monoclinic sodium silver zirconium telluride (NaAgZrTe3) in P21/m, monoclinic
functional: r2SCAN+rVV10 shifted to the HSE06 gap
computed onset–gap separation (E_onset − E_gap): 0.41 eV
direct absorption edge (α = 10 μm⁻¹): 1.29 eV
optical absorption coefficient for vertical transitions at a wavelength of 589 nm: 21 per μm
ideal solar conversion efficiency of a 0.5 micron thick PV cell without phonon-assisted absorption: 12.2 %

orthorhombic NaC3O3 in Fddd, orthorhombic
functional: r2SCAN shifted to the HSE06 gap
computed onset–gap separation (E_onset − E_gap): 0.19 eV
direct absorption edge (α = 10 μm⁻¹): 1.65 eV
optical absorption coefficient for vertical transitions at a wavelength of 589 nm: 57 per μm
ideal solar conversion efficiency of a 0.5 micron thick PV cell without phonon-assisted absorption: 25.6 %

orthorhombic barium strontium chromium nitride (Ba2SrCrN4) in Pmmn, orthorhombic
functional: r2SCAN shifted to the HSE06 gap
computed onset–gap separation (E_onset − E_gap): 0.55 eV
direct absorption edge (α = 10 μm⁻¹): 2.86 eV
optical absorption coefficient for vertical transitions at a wavelength of 589 nm: 0.14 per μm
ideal solar conversion efficiency of a 0.5 micron thick PV cell without phonon-assisted absorption: 12.9 %

monoclinic K2Cu2GeS4 in P2/c, monoclinic
functional: r2SCAN shifted to the HSE06 gap
computed onset–gap separation (E_onset − E_gap): 0.12 eV
direct absorption edge (α = 10 μm⁻¹): 3.17 eV
optical absorption coefficient for vertical transitions at a wavelength of 589 nm: 0.00 per μm
ideal solar conversion efficiency of a 0.5 micron thick PV cell without phonon-assisted absorption: 7.8 %

tetragonal silver palladium fluoride (Ag2PdF6) in P42/mnm, tetragonal
functional: r2SCAN shifted to the HSE06 gap
computed onset–gap separation (E_onset − E_gap): 0.20 eV
direct absorption edge (α = 10 μm⁻¹): 2.26 eV
optical absorption coefficient for vertical transitions at a wavelength of 589 nm: 0.60 per μm
ideal solar conversion efficiency of a 0.5 micron thick PV cell without phonon-assisted absorption: 18.2 %

tetragonal Sr2CuO2Se in P4/mmm, tetragonal
functional: r2SCAN shifted to the HSE06 gap
computed onset–gap separation (E_onset − E_gap): 0.61 eV
direct absorption edge (α = 10 μm⁻¹): 2.59 eV
optical absorption coefficient for vertical transitions at a wavelength of 589 nm: 0.11 per μm
ideal solar conversion efficiency of a 0.5 micron thick PV cell without phonon-assisted absorption: 11.1 %

hexagonal AgBiTeSe in P63mc, hexagonal
functional: r2SCAN+rVV10 shifted to the HSE06 gap
computed onset–gap separation (E_onset − E_gap): 0.01 eV
direct absorption edge (α = 10 μm⁻¹): 1.52 eV
optical absorption coefficient for vertical transitions at a wavelength of 589 nm: 44 per μm
ideal solar conversion efficiency of a 0.5 micron thick PV cell without phonon-assisted absorption: 32.5 %

monoclinic CaMnTi(PO4)3 in Cc, monoclinic
functional: r2SCAN+U shifted to the HSE06 gap
computed onset–gap separation (E_onset − E_gap): 0.15 eV
direct absorption edge (α = 10 μm⁻¹): 3.22 eV
optical absorption coefficient for vertical transitions at a wavelength of 589 nm: 0.00 per μm
ideal solar conversion efficiency of a 0.5 micron thick PV cell without phonon-assisted absorption: 8.2 %